DFT results

Q: What does r²SCAN+rVV10 give for KCdRuCl6 in P312?
A: The formation energy from the elements is -1.34 eV/atom.

Q: What does r²SCAN+rVV10 give for BaCaBiI in R-3m, no. 166?
A: The formation energy from the elements is -1.46 eV/atom.

Q: What does r2SCAN give for LaVSn3 in P6_3/mmc, no. 194?
A: The formation energy from the elements is -0.47 eV/atom.

Task: estimate the r2SCAN result for Ba7La in Fm-3m, no. 225.
Answer: formation energy from the elements 0.08 eV/atom

Task: estimate the r²SCAN+rVV10 result for SrAg3Sb2 in C2/m, no. 12.
Answer: formation energy from the elements -0.40 eV/atom

Task: estimate the r2SCAN result for Fe2Co in C2/m, no. 12.
Answer: formation energy from the elements -0.13 eV/atom

Q: What does r2SCAN give for Mg2IrSi2 in C2/m, no. 12?
A: The formation energy from the elements is -0.49 eV/atom.

Q: What does r2SCAN give for FeRh3Ir in P2_1/m, no. 11?
A: The formation energy from the elements is -0.08 eV/atom.